VPd5 (Cmmm) / BEEF-vdW / theoretical energy band gap: 0.00 eV